First-principles data

ordered Sn0.5Ge0.5O2 (Cmmm, No. 65), interstitial oxygen (O(i)), in the growth environment that most promotes this defect; r2SCAN with HSE06 band edges (remark: further charges may be stable); ΔEf(q = 0) with the Fermi energy at the VBM: 3.38 eV; ΔEf(q = -1) with the Fermi energy at the VBM: 6.85 eV; ΔEf(q = -2) with the Fermi energy at the VBM: 10.06 eV
LiSbF6 (R-3), S on F's site; DD-RSH-CAM (remark: further charges may be stable); (+3/+2) charge transition level above the VBM: 5.49 eV; (+3/+2) charge transition level below the CBM: 7.15 eV; (+2/+1) charge transition level above the VBM: 6.12 eV; (+2/+1) charge transition level below the CBM: 6.51 eV; (+1/0) charge transition level above the VBM: 6.29 eV; donor ionization energy (+1/0): 6.34 eV
As2Se3 (Pnma, No. 62), hydrogen interstitial (H(i)); r2SCAN+rVV10 with HSE06 band edges (remark: The perfect crystal gains by a distortion that a defect or a carrier set off in another calculation, so it is probably unstable at 0 K, and these numbers are for the undistorted form); (+1/-1) charge transition level above the VBM: 0.88 eV; (+1/-1) charge transition level below the CBM: 0.40 eV
La2RhCuZn4 (Amm2, No. 38), (1 0 0) slab, terminated by half a layer of Zn over LaCu and, on the other side, terminated by half a layer of Zn over Zn and LaRh; DFT-r2SCAN; average surface energy of the two slab faces: 1.19 J/m^2; average of the principal surface stresses (mean of both faces, tension positive): 0.4 N/m
LiH2AsO4 (Pna21), (100) surface, ending in H (out of LiH2) over O, O, As, 2 O, LiH2, LiH (out of LiH2) and O; DFT-r2SCAN; filled surface-state position with respect to the VB maximum: 0.45 eV; tensile surface stress τ averaged over in-plane directions: 0.2 N/m
SrSnV2O8 (C2/c), Si on V's site; r2SCAN with HSE06 band edges; spectral width of the emission at T = 300 K (e⁻ capture, initial q = 0): 0.72 eV
Ca3SbBO3 (P63/mmc), O vacancy; r2SCAN with HSE06 band edges; E_ZPL (electron capture, initial charge +1): 2.13 eV; structural relaxation energy after a defect of charge +1 captures an electron: 0.95 eV; average phonon energy ⟨ħω⟩ for electron trapping at a defect of charge +1: 76 meV; lower-bound Huang-Rhys factor for capture of an electron by the defect with charge +1: 12.5; classical electron capture barrier ΔEb (initial charge +1): 0.36 eV; vertical emission energy for radiative electron capture by the +1 state: 1.18 eV
Mg3Se2S (Cc, No. 9), nitrogen atom occupying a sulfur lattice site (N(S)), in the growth environment that most promotes this defect; r2SCAN+rVV10 with HSE06 band edges (remark: further charges may be stable); formation energy with the Fermi level at midgap: 1.32 eV
Ruddlesden-Popper K3Zn2F7, indium atom occupying a zinc lattice site (In(Zn)), in the growth environment that most promotes this defect; r2SCAN with HSE06 band edges; formation energy with the Fermi level at midgap: -0.06 eV
KErO2 (R-3m, No. 166), erbium monovacancy (V(Er)), in the growth environment that most promotes this defect; r2SCAN with HSE06 band edges; ΔEf(q = +3) with the Fermi energy at the VBM: 3.73 eV; ΔEf(q = +1) with the Fermi energy at the VBM: 4.25 eV; ΔEf(q = -2) with the Fermi energy at the VBM: 7.23 eV; ΔEf(q = -3) with the Fermi energy at the VBM: 9.49 eV
La5Sn3C (P63/mcm), (0001) surface, ending in La3Sn3 over La2C and, on the other side, ending in La2C over La3Sn3; DFT-r2SCAN; average surface energy of the two slab faces: 0.73 J/m^2; average of the principal surface stresses (mean of both faces, tension positive): -0.5 N/m
CuGaSeS (I212121), S on Se's site, in the growth that favours it most; r2SCAN with HSE06 band edges; formation energy with the Fermi level at midgap: 0.00 eV
alpha-Al2O3 (R-3c, No. 167), copper-carbon pair (Cu(i)–C(O)); DFT-HSE06 (remark: a level of C_O–Cu_i may be missing); metastable (+2/+1) charge transition level above the VBM: 2.40 eV; metastable (+2/+1) charge transition level below the CBM: 5.70 eV
Sc5Bi4Te (I4/m), (310) surface, ending in Sc5Bi4Te over Sc5Bi4Te; r2SCAN+rVV10; out-of-plane displacement of outer scandium atoms (positive away from the slab centre): -0.21 Å; out-of-plane displacement of outer bismuth atoms (positive away from the slab centre): 0.22 Å; out-of-plane displacement of outer tellurium atoms (positive away from the slab centre): 0.10 Å
MgGa2O4 (P4122), (001) surface, ending in half a plane of Ga over MgGaO4, from the bulk band edges; DFT-r2SCAN; CBM depth below vacuum: 3.07 eV
CaO2 (C2/c, No. 15), chlorine atom occupying an oxygen lattice site (Cl(O)); r2SCAN with HSE06 band edges; (+1/0) charge transition level above the VBM: 1.41 eV; donor ionization energy (+1/0): 3.89 eV; acceptor ionization energy (0/-1): 1.88 eV; (0/-1) charge transition level below the CBM: 3.43 eV
La2AgP2O (C2/m, No. 12), hole self-trapping; DFT-r2SCAN (remark: no self-trapped carrier was found); self-trapping energy EST: 0.00 eV
Cd2GeSiAs4 (I-4, No. 82), (1 1 0) slab, terminated by As over CdSi and, on the other side, terminated by As over CdGe; r2SCAN+rVV10; average surface energy of the two slab faces: 0.74 J/m^2; average of the principal surface stresses (mean of both faces, tension positive): 0.9 N/m
L21 GdAg2In, (1 1 1) slab, terminated by half a layer of In over Ag; DFT-r2SCAN; tensile surface stress τ averaged over in-plane directions: 0.6 N/m
zinc-blende CdTe (F-43m), Cl on Te's site next to Na on Cd's site; DFT-r2SCAN; lowest energy found relative to the nearest-neighbour configuration for defects 5.44 Å apart in charge state 0: 0.65 eV
BaTiO3 (C2221), Ti vacancy, site 8c at 0.02 0.33 0.85; r2SCAN with HSE06 band edges (remark: further charges may be stable); number of unpaired electrons per defect of charge +2: 0.00; number of unpaired electrons per defect of charge +1: 1; number of unpaired electrons per defect of charge 0: 0.00; number of unpaired electrons per defect of charge -4: 0.00
HfZrO4 (Pc), Ta on Hf's site next to interstitial H, an ordered alloy; DFT-HSE06 (remark: some electrons of Ta_Hf–H_i(-3) may be the host's own); binding energy Eb (isolated defects minus complex) for Ta(Hf) (q = -2) + H(i) (q = -1) ⇌ (Ta(Hf)-H(i)) (q = -3): 0.50 eV
baddeleyite-type HfO2, magnesium-barium pair (Mg(Hf)–Ba(Hf)); PBE0; binding energy Eb (isolated defects minus complex) for Ba(Hf) (q = -2) + Mg(Hf) (q = -2) ⇌ (Ba(Hf)-Mg(Hf)) (q = -4): -0.30 eV
KRh2P2 (I4/mmm, No. 139), (1 0 1) slab, terminated by half a layer of K over Rh; DFT-r2SCAN; surface energy per unit area: 0.97 J/m^2